formula, symmetry, case, functional, average DOS within approximately ±0.4 eV of the Fermi level [states/eV per atom]
SrTiPt2Al, I-4m2, "neutral Al vacancy, 25-atom cell", v2-sregTM, 0.883
tetragonal intermetallic Au8Cu, "I4/mmm, #139", "neutral antisite Cu on the Au sublattice (next to 10 Au and 2 Cu), 27 atoms per supercell", r2SCAN meta-GGA, 0.271